{"formula": "Mn substituting for Al at the Σ3 (112)[1-10] symmetric tilt grain boundary in CsCl-type IrAl", "case": "substituting on the most open Al site, one solute atom per 0.88 nm²", "xc": "r²SCAN", "remark": "not checked against measurements", "energy of the segregated solute minus that of the solute on a substitutional site in bulk IrAl [eV]": 0.12}